With r2SCAN+rVV10, we obtain for europium-doped Hf₀.₅Zr₀.₅O₂ in the polar Pca2_1 phase, Eu on 6.25% of cation sites with compensating V_O on 1.56% of O sites (fully relaxed at zero stress, one Hf₁₅Zr₁₅Eu₂O₆₃ special quasirandom structure, uniform switching path that exchanges the polar and spacer layers) (remark: this method missed its lab check; real films switch at far lower fields) an ideal coercive field from the steepest point of the switching energy profile, forward of 10.8 MV/cm and an intrinsic coercive field from the maximum slope of the switching path, backward of 7.5 MV/cm. With hybrid DFT (HSE06), we obtain for the Hf_Si–Sn_Si pair in low quartz (SiO₂) (charge +1, spin 1/2, about C1 symmetry, nucleus: Sn with 4 O at 1.90 to 2.01 Å, part of the defect, 2.01 Å from the atom with the most spin) (remark: the isotropic part lacks core polarization) a smallest-magnitude principal value of the ¹¹⁹Sn hyperfine tensor of 383 MHz, an intermediate-magnitude principal value of the ¹¹⁹Sn hyperfine tensor of 390 MHz and a largest-magnitude principal value of the ¹¹⁹Sn hyperfine tensor of 426 MHz. Calculations on the Al_Hf–Zr_Hf pair in baddeleyite-type HfO₂ (in the q = -1 charge state) with DFT (r2SCAN) yield a Bader atomic charge at a single O site (distance to defect centre: 0.7 Å) of -1.40 e, a Bader atomic charge at a single O site (distance to defect centre: 2.2 Å) of -1.38 e, an avg. Bader charge (2 O sites, 2.4 Å from defect center) of -1.38 e, a Bader atomic charge at a single Hf site (distance to defect centre: 2.8 Å) of 2.64 e, a Bader atomic charge at a single O site (distance to defect centre: 2.9 Å) of -1.30 e and a q_Bader(O) for one atom 3.0 Å from the defect center (lower of 2 distinct values at this distance) of -1.36 e. Calculations on the Li_Zn–V_Zn pair in ZnO (charge -1, spin 1, about C1 symmetry, nucleus: Li with 4 O at 1.92 to 1.99 Å, part of the defect, 1.99 Å from the atom with the most spin) with r2SCAN on HSE06 geometries yield a contact hyperfine coupling to the lithium-7 nucleus of -1.71 MHz, a ⁷Li dipolar hyperfine coupling T (A∥ = a_iso + 2T) of 1.25 MHz, an e²qQ/h for ⁷Li of -0.12 MHz and a N↑ − N↓ in the atom's Voronoi cell of -0.004 electrons. Calculations on the intermediate in the aqueous cleavage of the Ge-Si bond of Ge(OH)3-SiH3 (a cluster model of SiGe) by HF2⁻ with NH4⁺ (3 further explicit waters, etchant at 1 mol/L, its parts already together, associative path; at this point: adduct) with B3LYP-D4/C-PCM yield a r(Ge–Si_leaving) of 2.390 Å, a new Ge–F bond length of 2.026 Å and an angle between the newly formed bond and the leaving-group bond of 84 °. Calculations on a free-standing 1.11 nm thick (001) film of NiSi in Pnma (16 atomic planes, both sides ending in Si 0.59 Å above the adjacent Ni plane as cut, ordered F overlayer adsorbed on the upper side at 5.9 atoms nm⁻², current in the [010] direction at 300 K) with RPBE on rescaled r2SCAN geometries (remark: not checked against measurements) yield a ballistic-limit G/W of 8.35 G₀/nm, an area-specific ballistic conductance G_bal/A of 0.571 ×10¹⁵ S/m², a per-area ballistic conductance ratio (G/A)/(G/A)_bulk of 1.01, a fraction of bulk conductivity at the same constant scattering time of 0.840 and a G_bal/G_bal,clean along the same crystal direction of 1.06. Calculations on the conversion of adsorbed Rh(acac)3 into adsorbed Rh(CH₃C(O)CHC(CH₂)O)(acac)2 plus adsorbed H on Rh(211) covered beforehand with 1.1 acac per nm² (1.78 nm² cell, acac: acetylacetonate) with harmonic transition-state theory on RPBE//rev-vdW-DF2 (remark: the barrier may be too high, as the path starts above the reactants' lowest state; any barrier to entering the layer is left out; may be too fast, as any rise to the separated fragments isn't counted) yield a log₁₀ of the reaction probability per gas-surface collision at 300 °C, without blocking by the layer of -32.6. With RPBE//rev-vdW-DF2, we obtain for the reaction SiH₃N(CH₃)₂* → N(CH₃)₂* + SiH₃* on Si-terminated tetragonal MoSi₂(112) precovered with 6.5 Br per nm² (slab cell with a surface area of 1.24 nm²) (remark: the layer has a lower arrangement that the search missed; the barrier may be too high, as the path starts above the reactants' lowest state; the surface itself rearranges) an ETS relative to the gas-phase reactant of 3.65 eV and a difference in gas-referenced transition-state energy between the covered and clean surfaces (covered − clean) of 3.46 eV. Calculations on the removal of one surface atom as Ru(g) on Ru(10-10) slab, initially bare, with F surface coverage of 4.4 atoms per square nanometre (0.92 nm² slab cell) with r2SCAN+rVV10 (remark: not checked against measurements; an upper bound; its electronic state is in doubt; r2SCAN+rVV10's magnetism here may be an artefact) yield a lowest removal energy found among the sites, with any ligands supplied by the surface of 7.84 eV. Calculations on the S_C–Cᵢ pair in 4H-SiC (4H polytype, charge +1, spin 1/2, on the hexagonal site of C, about C1 symmetry, nucleus: Si with 4 C at 1.73 to 1.89 Å, 1.73 Å from the atom with the most spin) with hybrid DFT (HSE06) (remark: the isotropic part lacks core polarization) yield a weakest principal silicon-29 hyperfine coupling of 25.8 MHz, an intermediate-magnitude principal value of the ²⁹Si hyperfine tensor of 26.3 MHz and a largest-magnitude principal value of the ²⁹Si hyperfine tensor of 29.7 MHz. With rev-vdW-DF2, we obtain for Ni(C₂H₄)Cl on Al-terminated NiAl(100) (remark: this method missed its lab check) a formation energy relative to Ni(s), CH₄(g), HCl(g) and H₂(g) of -1.43 eV. With HISS, we obtain for an interstitial H atom near the interface of SiO₂ with GaN(1-100) (5.3 Å from interface 1 on the GaN side, binds 1 N when charged +1 and 3 Ga when charged -1) (remark: one site in one model; its depth differs with its charge; the same calculation in HSE06 missed its lab check) a Hubbard U of the defect level, U_eff, with q = 0 as the middle charge state of -1.85 eV. Calculations on pyrrole adsorbed on Si(111), with one H on each top Si atom (molecular adsorption, coverage 0.87 nm⁻²) with r2SCAN+rVV10 yield a Bader net charge on the adsorbed molecule or its fragments of 0.01 e and a ΔE_vac on adsorption of 0.12 eV. Calculations on the point defect Cr_Ge in ordered GeSe₀.₂₅S₀.₇₅ in P-1 (ordered alloy, host site 2i (neighbors: 2 × S, 1 × Se, ⟨d⟩ = 2.48 Å)) with hybrid DFT (HSE06) (remark: a charge may not be stable; this method missed its lab check on levels) yield a 0–0 transition energy for hole capture starting from charge state -1 of 1.46 eV, a Franck–Condon shift for hole capture at charge -1 of 0.30 eV, an average phonon energy for hole capture in charge state -1 of 25 meV, a S (Huang–Rhys, lower bound) for h⁺ capture at q = -1 of 12.2, a classical barrier ΔEb for non-radiative hole capture in the -1 charge state of 1.11 eV and an emission maximum assuming radiative hole capture by a center of charge -1 of 1.16 eV. Calculations on GaEt3 adsorbed on bare AlN(10-10) (coverage 1.08 per nm², reacted: split into GaC4H10 (on Al and N) and C2H5 (on Al), 1 Ga-C bond opened) with RPBE-D3//r2SCAN+rVV10 (remark: not checked against measurements; other products may be lower) yield an adsorption energy with surface reaction, referenced to the gas-phase molecule (exothermic negative) of -2.76 eV. With DFT-LDA, we obtain for AbbA BaaB stacking of GaSe-type In₂SSe (Se-In-In-S from the bottom) on GaSe-type In₂SSe (S-In-In-Se from the bottom) (stacking written from the bottom layer up, anion sites capitalized) (remark: not checked against measurements) a perpendicular distance between facing atomic planes of neighbouring layers of 2.975 Å, an interlayer C-mode frequency (rigid-layer approximation) of 12.8 cm-1 and an out-of-plane rigid-layer mode frequency of 26.4 cm-1. With DFT (r2SCAN), we obtain for C on O's site with added H near the interface of amorphous SiO2 on amorphous InGaZnO4 (6.4 Å into the amorphous InGaZnO4 from interface 2) (remark: one site in one model; the glass itself may hold the carrier; includes a wider rearrangement of the stack; an unsure charge correction; its depth differs with its charge; the same calculation in HSE06 missed its lab check) a thermodynamic transition level ε(+7/+5) relative to the valence band maximum of amorphous InGaZnO₄ of 1.25 eV. Calculations on a C atom (bonded to O and 2 C, and to Ir of the surface; C-O 1.40 Å, C-C 1.44 to 1.50 Å, C-surface Ir 2.19 Å) of intact adsorbed Ir(acac)3 on pristine Ir(111) (at a coverage of 0.63/nm²) with PBEsol ΔSCF on r2SCAN+rVV10 geometries (remark: not checked against measurements) yield a core-level C 1s binding-energy shift (relative to C bonded to O and 2 C in gaseous Ir(acac)3, after adding the adsorbate-free surface's work function) of 0.03 eV. Calculations on a Zn atom (neighbours O at 1.84, 1.89 and 1.98 Å; nearest metal In at 3.09 Å; 2.76 Å from the defect) at an O vacancy (charge +2; the missing O was bonded to 2 In and 1 Zn; nearest metals In at 2.3 Å, Zn at 2.6 Å, Zn at 2.8 Å, In at 2.9 Å and Zn at 3.2 Å) in In-Ga-Zn oxide (amorphous, 2:1:2 metal atomic ratio) with HSE06 on r2SCAN geometries (remark: such values missed their lab check; a learned potential made the glass) yield a ⁶⁷Zn C_Q of 49.1 MHz and a η (EFG) of 0.71. Calculations on Al₀.₆₇Sc₀.₃₃N:Hf,C (rock salt, Hf cation fraction 4.17%, C anion fraction 4.17%) (fully relaxed, single Al₃₀Sc₁₆Hf₂C₂N₄₆ SQS) with DFT (PBEsol) (remark: not checked against measurements) yield a unit-cell edge length a of 4.245 Å. With DD-PBE0 on HSE06 geometries, we obtain for the Ge_Ga–V_N pair in GaN (charge +1, spin 1/2, about C3v symmetry, nucleus: N with 4 Ga at 1.94 to 1.95 Å, 4.93 Å from the atom with the most spin, mean of 3 alike) an isotropic part of the nitrogen-14 hyperfine tensor of 15.2 MHz, an axial part b of the ¹⁴N hyperfine interaction (A∥ = a_iso + 2b) of 1.91 MHz, a ¹⁴N nuclear quadrupole coupling constant of 0.42 MHz and a N↑ − N↓ in the atom's Voronoi cell of 0.041 electrons. With DFT (r2SCAN), we obtain for the Cu-Cl pair (Cu on Mo's site and Cl on Mo's site) in Mo in Im-3m (108 sites, pair separation 2.40 Å, site-to-site distance 2.73 Å, zero shared host neighbours) a V_rel(pair) − ΣV_rel(isolated defects) of 1.1 Å³, a maximum displacement d_max of the host atoms of 0.07 Å, a q_Bader(Cu) of -0.30 e, a minimum Cu-Mo distance of 2.52 Å, an off-center displacement of Cu of 0.28 Å and a q_Bader(Cl) of -0.76 e. With r2SCAN+rVV10//rev-vdW-DF2, we obtain for the reaction SiH4* → SiH3* + H* on Si-terminated Mo3Si(110) precovered with 3.7 N(CH3)2 per nm² (1.35 nm² cell) (remark: the same calculation in rev-vdW-DF2 missed its lab check on clean surfaces' barriers; the layer rearranges into a higher form than its reference, and a lower one may exist; the search may have missed a lower arrangement of the layer) an activation energy from the adsorbed reactant of 0.46 eV, an activation barrier for the back reaction starting from separately adsorbed products of 0.17 eV, an ETS relative to the gas-phase reactant of -0.74 eV and a difference in gas-referenced transition-state energy between the covered and clean surfaces (covered − clean) of 0.54 eV. With r2SCAN molecular dynamics, we obtain for one impact of a neutral 15 eV Ar atom on clean MgO(100) surface (incident along the normal, aimed at a point 0.1 Å from the middle of the widest gap between the top atoms, on a line that passes 1.40 Å from O at the top and 1.45 Å from Mg at the top, slab at 0 K, depths below the host's highest atom, negative above it) (remark: one trajectory, not a mean) a projectile depth after 1.3 fs of -3.79 Å, a projectile depth after 8.9 fs of -3.14 Å, a projectile depth after 16.6 fs of -2.49 Å, a projectile depth after 24.4 fs of -1.84 Å, a projectile depth after 33.3 fs of -1.21 Å and a projectile depth after 35.6 fs of -1.09 Å. With RPBE//rev-vdW-DF2, we obtain for the reaction Cu(hfac)(cod)* → Cu(hfac)* + cod* on Al-terminated θ-CuAl2(001) precovered with 15.9 Al per nm² (1.83 nm² cell, cod: 1,5-cyclooctadiene, hfac: hexafluoroacetylacetonate) (remark: the saddle has no imaginary mode on a rigid slab; the surface itself rearranges; it binds differently on the clean surface) a difference in gas-referenced transition-state energy between the covered and clean surfaces (covered − clean) of -0.03 eV. With r2SCAN+rVV10, we obtain for the reaction O-H* + O-Mg(C5H5)* → (O)2Mg* + CpH (later ligand exchange; following O-H* + MgCp2 → O-Mg(C5H5)* + CpH; the grafted Mg is bonded to one O and one OH of the surface) on amorphous InGaZnO₄ surface bearing 6.9 OH groups per nm² (in-plane supercell area 1.16 nm²) (remark: this method missed its lab check on barriers; may be largely strain; one patch of a glass that a learned potential made; the path ends above the lowest product, and the step's own rise may be far lower) an overall energy barrier including desorption (largest rise from any state to a later one) of 1.19 eV. With rev-vdW-DF2, we obtain for Al(CH₃)Br* → Al(CH₃)* + Br* on the Al-terminated D0₂₃ ZrAl₃(110) surface a d(Al–Br) at the transition state for the bond being cleaved of 3.05 Å, an absolute value of the transition-state imaginary frequency, frozen slab of 45 cm-1, a net Bader charge of the adsorbate at the transition state of -0.71 e and a zero-point energy contribution to the forward activation barrier of -0.01 eV. With HISS, we obtain for a substitutional As at the Si of a dangling bond backed by two N and one O, close to the interface between a Si₄O₅N₂ overlayer and Si(001) (within non-crystalline Si₄O₅N₂, 4.1 Å from interface no. 1) (remark: one site in one model; shallow levels aren't counted) a stable charge state at the Si VBM of 0.00 e and a stable charge q with the Fermi energy at the bottom of the Si conduction band of -1 e.